## dimerized Si(100) (2×1) carrying 6.8 F atoms/nm² on former H sites of an adlayer of one H per dimer atom, recoil ejection of SiF from the surface, 1.18 nm² cell, 0 K, initial velocity along the outward normal given to the whole SiF unit, which is anchored by 3 Si-Si bonds and whose Si sits 1.51 Å below the top atom
PBEsol on r2SCAN geometries results
remark: the same calculation in r2SCAN missed its lab check on differences between elements' cohesive energies
frozen-atom removal energy (to take neutral SiF far away with every atom frozen): 6.13 eV